Within DD-RSH-CAM, Ta_Mg in ordered Mg0.75Cd0.25Te (P-43m) (alloy with an ordered atomic arrangement) is found to have a distance from the Ta atom to its nearest neighbour, Te (charge 0) of 2.78 Å, a displacement of the Ta atom from the lattice site (charge 0) of 0.09 Å, a distance from the Ta atom to its nearest neighbour, Te (charge -1) of 2.78 Å and a displacement of the Ta atom from the lattice site (charge -1) of 0.32 Å.